Relaxed structures from a DFT study of Zn on La's site in La2O3 (P-3m1)

They can include metastable forms, forms that only their symmetry keeps from distorting, and reference structures, such as a clean host or a free molecule. Many lattices were held, and may come from another functional. Learned potentials proposed many of the starting structures, and made any amorphous part.

A supercell with the defect (47 La, 72 O and 1 Zn atoms, charge +2, net moment 3 μB), relaxed in HSE06:
120
Lattice="0 13.6321 0 11.8057 -6.816 0 0 -6.816 -12.254" pbc="T T T"
O 7.88 -6.85 -12.214
O 9.833 -3.409 -12.229
O 0.034 0.034 -12.231
O 3.895 0.026 -12.239
O 7.871 -0.035 -12.213
O 5.907 3.409 -12.234
O 4.053 -6.878 -12.136
O 1.964 -3.256 -12.143
O 11.687 -0.069 -12.136
La 9.88 -7.946 -10.757
La 5.864 -1.135 -10.757
La 11.784 -11.342 -10.71
La 6.025 -8.029 -10.706
La 7.856 -4.604 -10.747
La 3.953 -4.522 -10.713
La 11.769 -4.505 -10.742
La 9.716 -1.211 -10.703
La 1.968 -0.978 -10.697
La 7.884 2.21 -10.746
La 3.97 2.312 -10.741
La 1.968 5.672 -10.72
O 7.934 -9.145 -10.102
O 1.966 -5.663 -10.124
O 5.87 -5.729 -10.109
O 9.842 -5.683 -10.093
O 0.059 -2.264 -10.106
O 3.878 -2.261 -10.104
O 7.809 -2.329 -10.098
O 11.786 -2.226 -10.102
O 5.897 1.132 -10.098
O 9.868 1.088 -10.102
O 1.968 1.231 -10.068
O 3.955 4.588 -10.104
O 11.795 -11.356 -8.303
O 5.969 -7.985 -8.298
O 9.85 -7.966 -8.342
O 7.843 -4.582 -8.309
O 3.945 -4.54 -8.307
O 11.792 -4.516 -8.281
O 5.893 -1.151 -8.343
O 9.772 -1.168 -8.293
O 1.967 -1.045 -8.271
O 7.895 2.235 -8.308
O 3.949 2.298 -8.285
O 1.968 5.705 -8.336
La 1.968 7.966 -7.66
La 5.892 -5.711 -7.648
La 9.831 -5.703 -7.648
La 0.009 -2.25 -7.649
La 3.927 -2.251 -7.648
La 7.818 -2.317 -7.63
La 11.802 -2.236 -7.65
La 5.908 1.111 -7.649
La 9.847 1.107 -7.645
La 1.968 1.216 -7.625
La 7.922 4.502 -7.632
La 3.939 4.578 -7.65
O 1.971 -3.374 -6.155
O 11.791 -0.025 -6.154
O 1.975 3.522 -6.181
O 3.952 6.793 -6.156
O 7.91 -6.83 -6.085
O 11.694 -6.848 -6.138
O 5.893 -3.39 -6.116
O 9.804 -3.428 -6.09
O 4.048 -0.032 -6.14
O 7.821 -0.01 -6.082
O 5.929 3.391 -6.088
O 9.844 3.426 -6.114
La 11.774 -4.54 -4.662
La 1.968 -1.135 -4.665
La 3.964 2.285 -4.663
La 9.854 -7.937 -4.602
La 3.937 -4.545 -4.617
La 7.869 -4.542 -4.601
La 5.885 -1.116 -4.6
La 9.806 -1.146 -4.608
La 7.869 2.274 -4.601
La 11.801 2.269 -4.617
La 1.966 5.656 -4.617
La 5.933 5.672 -4.608
O 1.969 1.152 -4.286
O 9.842 1.13 -3.954
O 1.967 7.938 -3.979
O 5.896 7.948 -3.951
O 9.862 -5.642 -3.907
O 3.88 -2.266 -3.932
O 7.848 -2.271 -3.925
O 11.782 -2.311 -3.942
O 5.872 1.18 -3.903
O 3.957 4.511 -3.937
O 7.89 4.544 -3.925
O 0.056 11.364 -3.935
O 9.842 -1.148 -2.155
Zn 1.969 1.147 -2.221
O 1.964 5.648 -2.173
O 5.9 5.672 -2.153
O 0.005 9.097 -2.178
O 3.927 9.099 -2.175
O 7.876 -4.552 -2.144
O 5.867 -1.117 -2.141
O 1.968 -0.851 -2.065
O 0.234 2.14 -2.074
O 3.694 2.148 -2.062
O 7.864 2.264 -2.144
O 9.873 5.695 -2.144
La 11.787 -2.314 -1.556
La 3.951 4.515 -1.552
La 0.049 11.36 -1.55
La 9.864 -5.645 -1.537
La 3.887 -2.271 -1.549
La 7.843 -2.263 -1.516
La 9.846 1.135 -1.524
La 5.873 1.176 -1.536
La 7.898 4.553 -1.517
La 1.966 7.928 -1.535
La 5.893 7.954 -1.524
O 1.965 10.324 -0.061
O 9.939 -3.462 -0.046
O 5.807 3.36 -0.042

A supercell with the defect (47 La, 72 O and 1 Zn atoms, charge +2, net moment 1 μB), relaxed in HSE06:
120
Lattice="0 13.6321 0 11.8057 -6.816 0 0 -6.816 -12.254" pbc="T T T"
O 7.876 -6.85 -12.217
O 9.831 -3.407 -12.231
O 0.034 0.034 -12.234
O 3.897 0.027 -12.236
O 7.867 -0.036 -12.216
O 5.912 3.408 -12.233
O 4.054 -6.884 -12.137
O 1.964 -3.256 -12.146
O 11.686 -0.066 -12.138
La 9.881 -7.947 -10.757
La 5.864 -1.133 -10.755
La 11.786 -11.341 -10.714
La 6.027 -8.027 -10.705
La 7.857 -4.603 -10.745
La 3.955 -4.525 -10.714
La 11.771 -4.506 -10.741
La 9.716 -1.213 -10.703
La 1.971 -0.979 -10.698
La 7.885 2.213 -10.747
La 3.971 2.311 -10.742
La 1.966 5.67 -10.722
O 7.934 -9.143 -10.1
O 1.968 -5.665 -10.128
O 5.872 -5.728 -10.107
O 9.842 -5.683 -10.094
O 0.061 -2.265 -10.109
O 3.88 -2.264 -10.104
O 7.81 -2.328 -10.096
O 11.785 -2.227 -10.103
O 5.899 1.133 -10.098
O 9.87 1.087 -10.107
O 1.969 1.229 -10.068
O 3.956 4.591 -10.107
O 11.796 -11.356 -8.308
O 5.969 -7.984 -8.298
O 9.852 -7.967 -8.343
O 7.844 -4.581 -8.308
O 3.945 -4.542 -8.308
O 11.794 -4.518 -8.283
O 9.773 -1.167 -8.294
O 5.892 -1.15 -8.342
O 1.969 -1.046 -8.274
O 7.897 2.236 -8.31
O 3.949 2.299 -8.288
O 1.967 5.703 -8.339
La 0.01 -2.253 -7.651
La 3.928 -2.253 -7.65
La 11.802 -2.238 -7.651
La 5.909 1.114 -7.651
La 3.939 4.578 -7.653
La 1.968 7.963 -7.664
La 5.893 -5.71 -7.648
La 9.832 -5.702 -7.649
La 7.819 -2.314 -7.631
La 9.849 1.108 -7.648
La 1.969 1.214 -7.628
La 7.924 4.503 -7.633
O 1.968 -3.375 -6.156
O 11.793 -0.025 -6.156
O 1.973 3.519 -6.18
O 3.949 6.787 -6.155
O 7.915 -6.83 -6.088
O 11.7 -6.847 -6.136
O 5.89 -3.389 -6.116
O 9.807 -3.427 -6.093
O 4.044 -0.027 -6.138
O 7.822 -0.009 -6.083
O 5.928 3.387 -6.091
O 9.849 3.426 -6.117
La 11.777 -4.54 -4.662
La 1.965 -1.133 -4.667
La 3.963 2.28 -4.665
La 9.854 -7.937 -4.602
La 3.937 -4.544 -4.616
La 7.87 -4.542 -4.602
La 5.884 -1.117 -4.6
La 9.808 -1.146 -4.608
La 7.868 2.273 -4.6
La 11.802 2.27 -4.618
La 1.968 5.656 -4.617
La 5.931 5.67 -4.607
O 1.969 1.152 -4.278
O 9.842 1.13 -3.955
O 1.968 7.937 -3.979
O 5.896 7.947 -3.955
O 9.864 -5.64 -3.908
O 3.877 -2.265 -3.932
O 7.848 -2.271 -3.928
O 11.783 -2.31 -3.942
O 5.871 1.179 -3.901
O 3.957 4.505 -3.935
O 7.89 4.544 -3.928
O 0.056 11.365 -3.934
O 9.842 -1.148 -2.157
Zn 1.966 1.146 -2.209
O 1.966 5.648 -2.174
O 5.899 5.671 -2.155
O 0.005 9.097 -2.178
O 3.928 9.099 -2.176
O 7.876 -4.552 -2.148
O 5.867 -1.119 -2.144
O 1.964 -0.852 -2.058
O 0.232 2.142 -2.069
O 7.864 2.263 -2.146
O 9.872 5.696 -2.147
O 3.693 2.143 -2.044
La 3.886 -2.27 -1.551
La 11.788 -2.312 -1.558
La 3.951 4.511 -1.553
La 0.045 11.359 -1.551
La 9.865 -5.645 -1.539
La 7.843 -2.264 -1.519
La 9.846 1.135 -1.526
La 5.875 1.173 -1.535
La 7.896 4.552 -1.518
La 1.966 7.928 -1.536
La 5.894 7.953 -1.526
O 1.965 10.32 -0.058
O 9.933 -3.459 -0.046
O 5.813 3.361 -0.042
